Calculated properties

* initially bare m-ZrO2(-111) after adsorption of 10.5 HF/nm², 1.33 nm² surface cell: HSE06//r2SCAN+rVV10 (remark: a rebuilt layer, which a real surface needn't reach) highest occupied state of the slab relative to the vacuum level -7.82 eV, absolute conduction band edge energy of the slab (vacuum scale) -2.64 eV
* an extra Li atom in amorphous ZnSnO3, charge +1, mean over cells: r²SCAN (remark: a learned potential made the glass) Bader charge of lithium (Li) at the beginning of the diffusion hop 0.91 e, total spin moment at the initial state (IS) of the hop 0 μ_B, minimum Li–neighbour separation at the beginning of the migration path 1.91 Å, strain energy of the glass in the initial state of migration 0.64 eV